First-principles data

* MoRh2Zn in #123: GGA-PBEsol N(E) within ~0.4 eV of EF 0.610 states/eV per atom
* Ta3W13 in #38: SOGGA N(E) within ~0.4 eV of EF 0.394 states/eV per atom
* MgScPtCu in F-43m, Ni substituting for Pt, 1 in 8: GGA-PBEsol N(E) within ~0.4 eV of EF 0.576 states/eV per atom
* Ti5Nb3CN7 in #8: v2-sregTM N(E) within ~0.4 eV of EF 0.412 states/eV per atom
* NbW7 in #123, point defect Mo_W (site 4 of 4), site fraction 1/28: r²SCAN N(E) within ~0.4 eV of EF 0.382 states/eV per atom
* Ni2Se3 in #167, (0001) facet, 5.2 Å thick: PBEsol+SOC N(E) within ~0.4 eV of EF 0.843 states/eV per atom, max. atomic spin moment ms 0.648 μ_B, max. abs. orbital moment on a single atom 0.060 μ_B
* Cu4CrSe4 in #121: r²SCAN N(E) within ~0.4 eV of EF 0.449 states/eV per atom, spin polarisation near the Fermi level 65.65 %, max. atomic spin moment ms 2.910 μ_B
* Sc7Cl12 in #148, point defect Y_Sc (6-fold site), site fraction 1/14: mBEEF N(E) within ~0.4 eV of EF 0.690 states/eV per atom
* Y3AlC3 in #51, point defect Cd_Al, site fraction 1/4: GGA-PBEsol N(E) within ~0.4 eV of EF 0.320 states/eV per atom
* Ca3Hg2As2P2 in #8: DFT-LDA N(E) within ~0.4 eV of EF 0.122 states/eV per atom
* Co5B2Si in Fmmm, neutral B-on-Co antisite (4-fold site), 32-atom cell: HSE N(E) within ~0.4 eV of EF 0.188 states/eV per atom, spin polarisation near the Fermi level 0.52 %, total magnetization of the cell 23.78 μ_B, max. atomic spin moment ms 1.733 μ_B
* Hf4Nb2Al3C3 in #15, point defect Zn_Al (site 2 of 2), site fraction 1/6: HSEsol N(E) within ~0.4 eV of EF 0.280 states/eV per atom
* Mg7Au in #225, point defect Au_Mg^0 (next to 2 Au and 10 Mg), 64-site supercell: r²SCAN (remark: doubtful) N(E) within ~0.4 eV of EF 0.449 states/eV per atom
* cubic Laves phase YbPt2, point defect V_Yb^0, 24-site supercell: HSE N(E) within ~0.4 eV of EF 0.550 states/eV per atom
* PtPd4Cu3 in #51, point defect Pd_Pt^0, 32-site supercell: mBEEF N(E) within ~0.4 eV of EF 0.854 states/eV per atom
* NbPd12Al3 in P4/mmm, Zn substituting for Pd (site 2 of 5), 8.33% Zn: r²SCAN N(E) within ~0.4 eV of EF 0.224 states/eV per atom
* Rh6SnSb in #225: HSE N(E) within ~0.4 eV of EF 0.532 states/eV per atom
* Hf3ZrCo4Ni4Zn4 in #215: HSE N(E) within ~0.4 eV of EF 0.545 states/eV per atom
* PdSn6Bi2 in #157: optB88-vdW N(E) within ~0.4 eV of EF 0.443 states/eV per atom
* Cu2SiTe4 in #111: BEEF-vdW N(E) within ~0.4 eV of EF 0.669 states/eV per atom
* SrMgPt2Si2 in #164, point defect Mg_i^0, 54-site supercell: r2SCAN+SOC N(E) within ~0.4 eV of EF 0.337 states/eV per atom
* SnSi3C2Ge2 in #156, point defect V_Si^0 (site 6 of 6), 48-site supercell: mBEEF N(E) within ~0.4 eV of EF 0.121 states/eV per atom
* YCu2O4 in #15, point defect Ag_Cu, site fraction 1/8: r2SCAN+rVV10 N(E) within ~0.4 eV of EF 0.160 states/eV per atom, spin polarisation near the Fermi level 59.16 %, total magnetization of the cell 3.998 μ_B, max. atomic spin moment ms 0.578 μ_B
* FeNiGa2 in #123, point defect Zn_Ga, site fraction 1/16: r²SCAN N(E) within ~0.4 eV of EF 0.442 states/eV per atom
* WPt in #38, point defect V_W^0 (next to 8 Pt and 4 W), 36-site supercell: HSE N(E) within ~0.4 eV of EF 0.490 states/eV per atom
* Ir3Zn7 in #2, point defect Ni_Zn (site 4 of 4), site fraction 1/21: r²SCAN N(E) within ~0.4 eV of EF 0.307 states/eV per atom
* HfTiPt2Se8 in P2/m, neutral Pt vacancy (site 1 of 2), 24-atom cell: r2SCAN+D3(BJ) N(E) within ~0.4 eV of EF 0.304 states/eV per atom
* Sc3Zr3FeBi2 in #189, point defect Sc_Zr^0, 27-site supercell: optB88-vdW (remark: doubtful: the cells may differ in a second way, such as a distortion that only some of them made, so their differences needn't come from the stated change) N(E) within ~0.4 eV of EF 1.046 states/eV per atom
* Au2Cu in #139, point defect Ni_Au, site fraction 1/18: HISS (remark: doubtful: the cells may differ in a second way, such as a distortion that only some of them made, so their differences needn't come from the stated change) N(E) within ~0.4 eV of EF 0.201 states/eV per atom
* W2Ru3Ir3 in #187, point defect V_Ir^0, 24-site supercell: DFT-LDA N(E) within ~0.4 eV of EF 0.710 states/eV per atom
* IrO2 in #136: TPSS N(E) within ~0.4 eV of EF 0.481 states/eV per atom
* Ir in I4/mmm, Sc substituting for Ir, 1 in 36: r2SCAN+D3(BJ)-ATM+SOC N(E) within ~0.4 eV of EF 0.883 states/eV per atom